First-principles data

[r2SCAN+rVV10 with HSE06 band edges] vertical MoTeS/PtTe₂ heterostructure of monolayers (remark: unreliable, as it has next to no gap; this method failed a lab check: barrier for holes): valence-band edge of PtTe₂ above that of MoTeS = 1.409 eV
[r2SCAN+rVV10] CuAl (11-2) [C2/m] deposited on RbSmSe₂ (10-14) [R-3m]: shortest nearest-neighbor distance across the interface = 2.37 Å, interface dipole Δ = 1.19 eV
[HSE06] P in place of Ge or Si at the interface of Si0.5Ge0.5 on Si(110), 1.19×10¹⁴ per cm² (remark: the alloy is an ordered stand-in): energy difference ΔE for Si-site substitution in bulk-like Si, measured from the main interface site = 0.00 eV, relative energy (Si site in the 3rd Si atomic layer vs. main interface site) = 0.01 eV, energy change on moving the impurity from the main interface site to a substitutional site in the second atomic layer of Si = 0.00 eV, energy difference ΔE (Ge site in the bulk-like region of Si₀.₅Ge₀.₅ minus main interfacial site) = 0.01 eV
[r2SCAN+rVV10] Al₂O₃ (01-12) [R-3c] deposited on MoO₂ (001) [P4₂/mnm] (remark: this method missed its lab check): out-of-plane high-frequency dielectric constant of the film = 3.11
[r2SCAN+rVV10] VN (100) [Fm-3m] deposited on CaCrO₄ (101) [I4₁/amd] (remark: this method failed a lab check: work of separation): separation work = 1.21 J m-2
[r²SCAN] ScSe/ZnO (0001): specific interfacial energy = -4.58 J m-2
[r2SCAN+rVV10 with HSE06 band edges] Pm-3m BaZrO3(110) on P4/nmm LaCuOSe(102): valence-band edge of BaZrO₃ above that of LaCuOSe = -3.47 eV, conduction-band edge of BaZrO₃ above that of LaCuOSe = -1.42 eV
[r2SCAN with HSE06 band edges] Au₅Sn/InGaP₂ (001) (remark: this method failed its lab check): electron Schottky barrier = 1.01 eV, hole Schottky barrier = 0.72 eV
[r2SCAN+rVV10] Rh (110) [Fm-3m] deposited on CdZnTe₂ (100) [P-4m2] [zincblende (110)]: shortest nearest-neighbor distance across the interface = 2.53 Å, interface dipole Δ = 0.29 eV
[a dielectric-dependent hybrid + SOC] β-(AlₓGa₁₋ₓ)₂O₃ (x = 0.75)/β-(AlₓGa₁₋ₓ)₂O₃ (x = 0.125) heterostructure, strained to β-Al₁.₅Ga₀.₅O₃ (010) (remark: this method failed a lab check: barrier for holes): valence-band edge of β-Al₁.₅Ga₀.₅O₃ above that of β-Al₀.₂₅Ga₁.₇₅O₃ = -0.200 eV
[r2SCAN with HSE06 band edges] NbB₂/3C-SiC (100) (remark: this method failed its lab check): electron Schottky barrier = 0.49 eV, hole Schottky barrier = 1.73 eV
[HSE06] Co in place of Ni at the interface of NiSi(101) on Si(111), 1.95×10¹⁴ per cm² (remark: an idealized interface; the same calculation in r2SCAN failed its lab check): solute energy relative to the main interface site (substituted for Ni, second atomic layer on the NiSi side) = 0.00 eV, energy difference ΔE (Ni site in the bulk-like region of NiSi minus main interfacial site) = 0.17 eV
[r2SCAN+rVV10 with HSE06 band edges] P-6c2 BaTiSi3O9(11-20) on Fd-3m ZnAl2O4(111): valence-band edge of BaTiSi₃O₉ above that of ZnAl₂O₄ = -2.00 eV, conduction-band edge of BaTiSi₃O₉ above that of ZnAl₂O₄ = -2.97 eV
[r2SCAN+rVV10 with HSE06 band edges] film of LaMg₃ (110) [Fm-3m] on MgO (100) [Fm-3m] (remark: this method failed a lab check: a barrier's change between two metals on one substrate): electron Schottky barrier = 2.39 eV, hole Schottky barrier = 4.31 eV
[r2SCAN+rVV10] Ba₃V₂O₈ (0001) [R-3m] deposited on GaN (11-20) [P6₃mc]: separation work = 0.68 J m-2, shortest nearest-neighbor distance across the interface = 2.01 Å, interface dipole Δ = -3.20 eV
[r2SCAN+rVV10] Al(001) on Si2N2O(110) (sinoite structure): separation between the metal and substrate slabs = 2.16 Å